Q: What does r2SCAN+U give for delafossite CoPdO2 [R-3m]?
A: The reflectance dip wavelength is 520 nm and the R at the reflectance dip is 32 %.

Task: estimate the DFT (r2SCAN) result for Mg2Pd4SnSb [R-3m].
Answer: worst-axis resistivity scaling figure of merit ρ0 × λ 11.7 ×10⁻¹⁶ Ω m²

Task: estimate the DFT (r2SCAN) result for BaSrCa3 [Cmcm].
Answer: Vzz(Ba) 1.26 ×10²¹ V/m², asymmetry parameter η of the Ba EFG tensor 0.61, unsigned quadrupole coupling constant (QCC) of Ba 7.20 MHz, highest ν_NQR(Ba) 3.82 MHz, Vzz(Sr) 2.25 ×10²¹ V/m² and asymmetry parameter η of the Sr EFG tensor 0.31

Q: What does r2SCAN+rVV10 give for NbTeI3 [P2/c]?
A: The stiffness coefficient c46 is -1.3 GPa.

Q: What does DFT (r2SCAN) give for Cr4Fe [C2/m]?
A: The bulk elastic modulus is 129 GPa.

Task: estimate the r2SCAN+rVV10 result for PtIn10S10 [Pbam].
Answer: effective hole mass along the crystallographic c axis 0.78 m_e, hole eff. mass (a direction) 1.3 m_e and hole effective mass along the b axis 1.5 m_e

Task: estimate the DFT (r2SCAN) result for NiPtGe2 [Pmn21].
Answer: absorption cross section per unit volume of a small sphere in water from 400 to 700 nm 13 μm²/μm³ and absorption cross section per unit volume of a small sphere in water from 700 to 1350 nm 5.4 μm²/μm³

Task: estimate the DFT (r2SCAN) result for ScHf2N2 [Immm].
Answer: unsigned quadrupole coupling constant (QCC) of Hf 1104 MHz, highest ν_NQR(Hf) 231 MHz, Vzz(N) -0.86 ×10²¹ V/m², asymmetry parameter η of the N EFG tensor 0.13, unsigned quadrupole coupling constant (QCC) of N 0.424 MHz and highest ν_NQR(N) 0.332 MHz

Task: estimate the r2SCAN+rVV10 result for K2Pb2US6 [C2/m].
Answer: density of states effective mass for electrons 33 m_e, 300 K effective density of conduction-band states NC 4.7e+21 per cm³, E_CB2 − E_CB1 0.23 eV, effective mass of a hole (m*h) 1.0 m_e, hole density-of-states effective mass 3.1 m_e and valence-band effective DOS at 300 K 1.4e+20 per cm³

Task: estimate the DFT (r2SCAN) result for BaNi6Ga4 [P-6m2].
Answer: mean Bader atomic volume of barium 22.0 Å3, mean Bader atomic volume of nickel 13.6 Å3 and mean Bader atomic volume of gallium 14.0 Å3

Q: What does r2SCAN+U give for Fe4OF6 [C2/c]?
A: The stiffness coefficient c46 is 7.5 GPa.

Task: estimate the DFT (r2SCAN) result for KAgZrS3 [P21/m].
Answer: density of states effective mass for electrons 1.3 m_e, 300 K effective density of conduction-band states NC 3.9e+19 per cm³, E_CB2 − E_CB1 0.20 eV, effective mass of a hole (m*h) 1.1 m_e, hole density-of-states effective mass 2.1 m_e and valence-band effective DOS at 300 K 7.8e+19 per cm³